We ran r2SCAN+rVV10 on BCl3 adsorbed on fluorinated monoclinic HfO2(001), with 7.6 bridging F per nm² (coverage 0.95 per nm², intact) (remark: partly dissociated, with a bond stretched by over 18%; one of several forms of this termination; the surface is metastable, as it has a lower form) and found that its min. d(Cl–Hf), adsorbate Cl to surface Hf is 2.55 Å, its min. d(B–O), adsorbate B to surface O is 1.45 Å and its largest change in B–Cl bond distance upon adsorption is 0.380 Å.